Computed values

RuCl4* → RuCl3* + Cl* on Ru/Si-terminated CsCl-type RuSi(110) with 12.3 H/nm² preadsorbed, A = 0.97 nm²; rev-vdW-DF2 (remark: the saddle has no imaginary mode on a rigid slab; the layer rearranges into a higher form than its reference, and a lower one may exist); ruthenium-chlorine distance in the activated complex (bond being broken): 4.09 Å; Q_ads^TS (Bader, net): -1.46 e; zero-point energy contribution to the forward activation barrier: -0.01 eV